Calculated properties

A Nb-on-Hf substitution in hafnium nitride (HfN) (space group Fm-3m) (chemical-potential range limited by precipitation of the pure elements or by vacancies forming spontaneously, without other compounds as competing phases) was studied in optB86b-vdW on r2SCAN geometries (remark: not checked against measurements), where its heat of solution of bulk niobium at the Hf-rich limit equals 0.93 eV and its heat of solution of bulk niobium at the N-rich limit equals -0.73 eV. A S interstitial defect in tungsten disilicide (WSi2) (space group I4/mmm) (most favorable position, S surrounded by 6 Si and 2 W atoms, with respect to S in gaseous S2) was studied in r2SCAN (remark: not checked against measurements), where its energy of solution ΔE_sol (ZPE not included) equals 6.58 eV and its E_sol (with ZPE) equals 6.65 eV. Within r2SCAN+rVV10 on rescaled r2SCAN geometries, I trapped at a vacancy of Ir in IrSi (space group Pnma) (I next to 6 Si and 4 Ir, including the vacancy's formation, I taken from HI with release of H2, removed Ir referred to the pure element) (remark: not checked against measurements) is found to have an energy of solution ΔE_sol (ZPE not included) of 5.54 eV and a dissolution energy with r2SCAN zero-point correction of 5.55 eV. lanthanum interstitial in hydrogenated SiCN glass, 21 at.% hydrogen (charge state +3, E_F at midgap, averaged over the lowest-energy site of each cell) was studied in r2SCAN+rVV10 on r2SCAN geometries (remark: not checked against measurements; the glass is a bond-switching model; the guest binds to a flaw of the glass in some cells; the glass settled further in some cells), where its heat of solution relative to bulk La equals -0.92 eV and its solution energy relative to an isolated La atom equals -5.13 eV. Within PBEsol on rescaled r2SCAN geometries, a H interstitial defect in TiTaN2 (space group I41/amd) (energetically preferred site, H next to 2 Ta, 2 Ti, 4 N, reference state H2(g)) (remark: not checked against measurements; the real crystal is probably full of vacancies, unlike this ideal one) is found to have an energy of solution ΔE_sol (ZPE not included) of 2.33 eV and a dissolution energy with r2SCAN zero-point correction of 2.48 eV. One N2 molecule in amorphous Nb2O5 (at one cell's lowest site, centred 2.73 Å from the nearest atom of the undisturbed glass, closest contact N to O 2.66 Å) was studied in r2SCAN+rVV10 (remark: not checked against measurements; a learned potential made the glass), where its energy of solution from the gas phase (negative if energetically favourable) equals 0.05 eV and its zero-point energy (ZPE) contribution to the energy of solution equals 0.05 eV. Within r2SCAN, a Sb-on-Al substitution in nickel monoaluminide (NiAl) (space group Pm-3m) (remark: not checked against measurements) is found to have a Sb impurity formation energy, referenced to bulk Sb and bulk Al of 2.19 eV. A Bi-on-Ru substitution in Ru2Al3 (space group I4/mmm) (chemical-potential range limited by precipitation of the pure elements or by vacancies forming spontaneously, without other compounds as competing phases) was studied in RPBE on r2SCAN geometries (remark: not checked against measurements), where its heat of solution of bulk bismuth at the Ru-rich limit equals 4.25 eV and its heat of solution of bulk bismuth at the Al-rich limit equals 2.56 eV. Ar bound to the Si vacancy in titanium disilicide (TiSi2) (space group Fddd) (Ar adjacent to 5 Ti and 9 Si, E_f(vacancy) included, reference states: Ar gas for the solute, pure Si for the removed atom) was studied in RPBE on rescaled r2SCAN geometries (remark: not checked against measurements), where its energy of solution ΔE_sol (ZPE not included) equals 6.67 eV and its dissolution energy with r2SCAN zero-point correction equals 6.71 eV. Within RPBE on r2SCAN geometries, interstitial Pt in amorphous W50Si20N30 (largest-void insertion with ionic relaxation, mean of the per-site values) (remark: not checked against measurements; a learned potential made the glass) is found to have a heat of solution relative to bulk Pt of -0.09 eV. A Mn interstitial defect in vanadium aluminum carbide (V2AlC) (space group P63/mmc) was studied in r2SCAN (remark: not checked against measurements), where its dissolution energy of Mn, referenced to bulk Mn equals 3.50 eV. Within DD-PBE0 on r2SCAN geometries, an extra Ni atom in amorphous GeSe (charge 0, mean over cells' lowest sites) (remark: not checked against measurements; a learned potential made the glass) is found to have a solution energy relative to an isolated Ni atom of -4.49 eV.